Simulation summary

Compound & System & Functional & Remark & Mean length of the stretching bonds [Å] \\
\hline
α-cristobalite SiO2(101) with 4.9 single silanols per nm² & band of the Si-O stretch of O bonded to Hf and Si (mixed with the Si-O stretch of OH bonded to Si; one mode per cell) at the reacting site after the step O-Hf(OMe)3* → O-HfH(OMe)2* + H2C=O (earlier: Hf(OMe)4 monomer binds at O-H and loses OMe as MeOH), 1.6 nm² cell & DFT (PBEsol) & another conformer than in r2SCAN+rVV10; the product may have lower forms & 1.621 \\